Computed values

* ZnTiN2 (No. 122): WC harmonic mean of the directional hole effective masses 0.938 mₑ
* SrPtAuZn (No. 160): BEEF-vdW formation energy per atom -0.65 eV/atom